Calculated properties

TiSnAg$_{2}$Te$_{4}$ [Fmm2] / r²SCAN / directionally averaged hole effective mass (harmonic mean): 0.240 mₑ
C9H11NO3 [P1] / TASK (remark: doubtful) / directionally averaged hole effective mass (harmonic mean): 6.653 mₑ
SnTiBa$_{2}$O$_{6}$ [P4/mmm], strained +1.8% in shear between [001] and [110] / TASK (remark: doubtful) / directionally averaged hole effective mass (harmonic mean): 1.203 mₑ
SrPb2SnTe4 [P4/mmm], +0.75% shear strain between [110] and [001] / GGA-PBEsol / directionally averaged hole effective mass (harmonic mean): 0.136 mₑ / E$_{strain}$: 0.074 meV/atom / shear stress: 0.089 GPa
ordered BaN$_{3}$I$_{0.5}$Br$_{0.5}$ [Pm] / MS0 (remark: doubtful) / directionally averaged hole effective mass (harmonic mean): 1.181 mₑ
YLuC3N6 [R3] / r²SCAN / directionally averaged hole effective mass (harmonic mean): 1.060 mₑ / median of the energy distribution of optical transitions: 7.178 eV
Pb$_{3}$Ge$_{5}$Se$_{2}$Te$_{6}$ [Cm], +0.5% strain applied along the [100] axis / r²SCAN (remark: doubtful) / directionally averaged hole effective mass (harmonic mean): 0.293 mₑ
ordered PbSe$_{0.8}$Te$_{0.2}$ [R3m] / r²SCAN / directionally averaged hole effective mass (harmonic mean): 0.590 mₑ
Rb$_{2}$GeBr$_{4}$ [I4/mmm] / GGA-PBEsol / directionally averaged hole effective mass (harmonic mean): 0.140 mₑ / Voigt–Reuss–Hill shear modulus: 7.93 GPa / Young's modulus (Voigt–Reuss–Hill average): 20.82 GPa / c$_{11}$: 44.43 GPa / c$_{12}$: 4.64 GPa
Cs4Pd2Te3Se [Cmc21], Cm order with 50% unlike pairs / r2SCAN+rVV10 / directionally averaged hole effective mass (harmonic mean): 1.937 mₑ / energy relative to the ordered Pm structure: 2.371 meV/atom
tetragonal strontium molybdate / GLLB-SC (remark: doubtful) / directionally averaged hole effective mass (harmonic mean): 3.323 mₑ
nickel(II) tungstate (NiWO$_{4}$) [P2/c] / WC (remark: doubtful) / directionally averaged hole effective mass (harmonic mean): 2.319 mₑ
CaRb$_{2}$Se$_{2}$O$_{8}$ [R-3m], -2.25% biaxial strain parallel to (0001), zero out-of-plane strain / TASK (remark: doubtful) / directionally averaged hole effective mass (harmonic mean): 4.272 mₑ
VNbK$_{2}$S$_{4}$ [P-6m2] / HSE (remark: doubtful) / directionally averaged hole effective mass (harmonic mean): 0.501 mₑ
C$_{9}$H$_{7}$N$_{5}$ [P-1] / r2SCAN+D3(BJ)-ATM / directionally averaged hole effective mass (harmonic mean): 2.878 mₑ
C$_{14}$H$_{10}$P$_{4}$ [P-1] / TASK / directionally averaged hole effective mass (harmonic mean): 1.921 mₑ